First-principles data

Na3Fe3NiO8 (space group R-3m) by GGA-PBE (remark: doubtful) => near-Fermi-level density of states (DOS, window half-width ≈ 0.4 eV) 0.526 states/eV per atom, spin polarization around the Fermi energy -97.59 %, largest local spin magnetic moment μ<sub>spin</sub> 1.178 Bohr magnetons
CoNi<sub>3</sub>Si<sub>8</sub> (space group Pmmm, orthorhombic), uniaxial strain ∥ [001]: +2.4% by GGA-PBEsol (remark: doubtful: the k-mesh, or the interpolation on it, may be too coarse) => near-Fermi-level density of states (DOS, window half-width ≈ 0.4 eV) 0.201 states/eV per atom
Na<sub>2</sub>FeCdAs<sub>2</sub> (space group P-4m2, tetragonal), spins antiparallel between neighbouring (100) planes by GGA-PBE (remark: doubtful) => near-Fermi-level density of states (DOS, window half-width ≈ 0.4 eV) 0.628 states/eV per atom
RuCuAl2 (space group Cmmm) by optB88-vdW => near-Fermi-level density of states (DOS, window half-width ≈ 0.4 eV) 0.303 states/eV per atom
LaFe4P12 (space group Im-3) by GGA-PBEsol (remark: doubtful) => near-Fermi-level density of states (DOS, window half-width ≈ 0.4 eV) 0.290 states/eV per atom
Magnéli phase V<sub>5</sub>O<sub>9</sub>, (001) plane strained biaxially by +2.4% by GGA-PBEsol => near-Fermi-level density of states (DOS, window half-width ≈ 0.4 eV) 0.560 states/eV per atom, spin polarization around the Fermi energy 82.47 %, largest local spin magnetic moment μ<sub>spin</sub> 1.221 Bohr magnetons, strain-induced change in total energy 12.39 meV per atom, average of the two in-plane principal stresses (tension taken as positive) 8.451 GPa
LiAlTaP<sub>3</sub> (space group Ama2, orthorhombic), +4.5% [001]/[010] shear strain by GGA-PBEsol => near-Fermi-level density of states (DOS, window half-width ≈ 0.4 eV) 0.296 states/eV per atom, strain-induced change in total energy 1.397 meV per atom, σ<sub>shear</sub> 0.496 GPa
HfTi2MoO8 (space group Imm2) by GGA-PBEsol => near-Fermi-level density of states (DOS, window half-width ≈ 0.4 eV) 0.320 states/eV per atom, spin polarization around the Fermi energy 58.34 %, largest local spin magnetic moment μ<sub>spin</sub> 1.341 Bohr magnetons
W3VS6Se2 (space group Imm2) by GFN1-xTB (tight binding) => near-Fermi-level density of states (DOS, window half-width ≈ 0.4 eV) 0.457 states/eV per atom
GeBiTe2 (space group R-3m) by GGA-PBE => near-Fermi-level density of states (DOS, window half-width ≈ 0.4 eV) 0.505 states/eV per atom
HfTi<sub>2</sub>VO<sub>8</sub> (space group Pmmm, orthorhombic), +1.8% [010]/[001] shear strain by GGA-PBE (remark: doubtful) => near-Fermi-level density of states (DOS, window half-width ≈ 0.4 eV) 0.246 states/eV per atom, spin polarization around the Fermi energy 94.55 %
Ag2FeNi3O8 (space group R-3m) by DFT-LDA => near-Fermi-level density of states (DOS, window half-width ≈ 0.4 eV) 0.528 states/eV per atom, spin polarization around the Fermi energy -33.28 %, largest local spin magnetic moment μ<sub>spin</sub> 1.040 Bohr magnetons